DFT results

r2SCAN predicts that an O interstitial adjacent to a substitutional As dopant in Ge (charge state +1, C1 symmetry, experimental lattice parameters) has a mean distance from O to 2 Ge neighbours (for the defect's O, 64-site cell, one k-point) of 1.774 Å and a net spin moment of 0 μB.